DFT results

At the AM05 level, Ga_Al (site 1 of 3) in Al3Ag5 (R3m, No. 160) (1 in every 12 substituted) shows an average DOS within approximately ±0.4 eV of the Fermi level of 0.281 states/eV per atom. At the AM05 level, Ag_Ir in Al4IrYSi2 (P4/mmm, No. 123) (1 in every 4 substituted) shows an average DOS within approximately ±0.4 eV of the Fermi level of 0.340 states/eV per atom. According to r2SCAN+D3(BJ), Ti3C2As (P63/mmc, No. 194) has an average DOS within approximately ±0.4 eV of the Fermi level of 0.417 states/eV per atom. According to r2SCAN+SOC, neutral Cu_Hf in AlCu4Hf (F-43m, No. 216) (48-atom simulation cell) has an average DOS within approximately ±0.4 eV of the Fermi level of 0.333 states/eV per atom. According to HSE06 hybrid DFT, a neutral Hf-on-Zr antisite (next to 6 Bi, 2 Hf and 2 Zr) in HfZr3Bi4 (Pmmn) (32-atom cell) has an average DOS within approximately ±0.4 eV of the Fermi level of 0.480 states/eV per atom. According to DFT (PBEsol), neutral V_Cu in SnCu4Ag (F-43m, No. 216) (24-atom simulation cell) has an average DOS within approximately ±0.4 eV of the Fermi level of 0.380 states/eV per atom. According to SCAN+rVV10, GaInPd4Sr2 (C2/c, No. 15) has an average DOS within approximately ±0.4 eV of the Fermi level of 0.341 states/eV per atom. At the MS0 level, TiS (P63/mmc) shows an average DOS within approximately ±0.4 eV of the Fermi level of 0.558 states/eV per atom.